DFT results

HSE06 run on Si substituting for Mo in free-standing monolayer 2H-MoTe2 (remark: such sites, shapes and spins missed their lab check) finished: shortest Si–Te bond length, charge state +2 = 2.59 Å, Q_B(Si) at q = +2 = 0.54 e, shortest Si–Te bond length, charge state +1 = 2.57 Å, Q_B(Si) at q = +1 = 0.60 e, shortest Si–Te bond length, charge state 0 = 2.57 Å, Q_B(Si) at q = 0 = 0.58 e
HSE06 ΔSCF on r2SCAN geometries run on amorphous InGaZnO4 quenched at 3 K/ps, O atom (of a hydroxyl; neighbours Ga at 1.86 Å (which has 4 O), Zn at 1.95 Å (2 O); H at 0.993 Å; 0.99 Å from the defect) at interstitial H (charge -1; as a hydroxyl; nearest metals Ga at 2.4 Å, Zn at 2.5 Å, Ga at 2.5 Å, Zn at 2.7 Å and Zn at 2.8 Å) (remark: a learned potential made the glass; it may ionize in a larger cell; metals trap two of the electrons, and in HSE06 such forms are almost never as stable as charge +1; includes a lasting rearrangement of the glass; without the cell's charged background, about 0.2 eV higher per unit of positive charge) finished: O 1s XPS binding energy shift vs. the mean over O atoms in the defect-free film = 0.59 eV